{"formula": "a free-standing (110) film of 6 cation layers cut from tetragonal (P42/nmc) HfO2", "case": "indexed on a 3.6 × 3.6 × 5.2 Å cell, with 2 HCl taken up on each face per 26 Å² cell", "xc": "PBEsol on r2SCAN+rVV10 geometries", "remark": "not checked against measurements; it may have no barrier to the lower form; the bare film was held to its symmetry; only metastable", "ΔE_ads per HCl vs. the bare slab (exothermic if negative) [eV]": -1.565}
{"formula": "hexagonal Al5W (10-11)", "sg": "P6322", "case": "outer planes as cut: Al/Al/Al/Al at depths of 0.0/0.3/0.6/1.0 Å, number 1 by rising energy of 3 such terminations, which differ deeper down", "xc": "r2SCAN+rVV10//rev-vdW-DF2", "remark": "not checked against measurements", "surface formation energy (at mid-range chemical potentials) [J/m2]": 1.82}